- gaseous WOCl4(OMe2), name: tetrachloro(dimethyl ether)oxotungsten: PBE0-D3(BJ)//ωB97X-D3(BJ) (remark: not checked against measurements) vertical ionization energy 10.27 eV, adiabatic ionization energy 9.66 eV, vertical electron affinity 2.98 eV, adiabatic electron affinity 3.23 eV, anion vertical detachment energy 3.45 eV
- initial intermediate in the scission of the Si-N bond of Si(NH₂)₂F-NHSiH₃, a molecular model of silicon nitride, by H₃PO₄(aq), 6 further explicit waters, etchant at 1 mol/L, associative path; at this point: adduct: ωB97M-V/SMD//B3LYP-D4 Si-N Wiberg bond order (bond to the leaving group) 0.79, intrinsic atomic orbital charge on the central Si 1.80 e, intrinsic atomic orbital charge on the leaving N -1.18 e, Si-O Wiberg bond order (new bond) 0.59
- the gas-phase oxidative addition Rh(acac) + CH4 → RhH(acac)(CH3), acac: acetylacetonate: r2SCAN-D4//ωB97X-D3(BJ) (remark: the same calculation in ωB97M-V missed its lab check on activation energies; a ground state's spin is unsure) activation enthalpy at 298 K (from separated reactants, triplet path) -20.9 kJ/mol
- gas-phase reaction ZnH(NiPr2) → ZnH(NHiPr) + propene: PBE0-D3(BJ) (remark: not checked against measurements) reaction enthalpy at 298 K 83.1 kJ/mol, reaction entropy at 298 K and 1 bar 193 J/(mol K)
- H/O/TiN(111) with a full O layer on the next-layer N sites and an H:O ratio of 1:3, H sitting on O, reaction O-[C5H13O2Si]* + HfCl4 → O-HfCl3* + [C5H13O2Si]Cl at a full inhibitor layer of trimethoxy(propyl)silane (bound by Si(nPr)(OMe)3 + H* → SiC5H13O2* + CH4O; 1.8 per nm²), in-plane cell area 1.62 nm², pressure of the gas 10 Pa: transition-state theory on optB88-vdW//r2SCAN+rVV10 (remark: not checked against measurements; from a constrained structure, not a true saddle; with estimated vibrations) log10 of the rate constant of the reaction from the adsorbed state in s⁻¹ (250 °C) -28.1
- Al3Sc (space group Pm-3m), He trapped at a vacancy of Al, He next to 8 Al and 4 Sc: r²SCAN shortest He-Al distance 2.89 Å, shortest He-Sc distance 2.92 Å, distance of He from the nearest ideal Al site (a vacated one) 0.00 Å
- gaseous OsO2, name: osmium dioxide: PBE0-D3(BJ)//ωB97X-D3(BJ) (remark: not checked against measurements; not a one-electron transition, so may not be a spectrum's first strong band) anion vertical detachment energy 2.91 eV
- F + Mo system (two neutral atoms in free space), lowest state found, V(r)/(Z_1Z_2e²/4πε_0r): scalar-relativistic r2SCAN (remark: not checked against measurements) screening function (1.1 Å apart) 0.00548, screening function (1.2 Å apart) 0.00334, screening function (1.3 Å apart) 0.00183, screening function (1.4 Å apart) 0.000600, screening function (1.5 Å apart) -0.000314, screening function (1.6 Å apart) -0.000935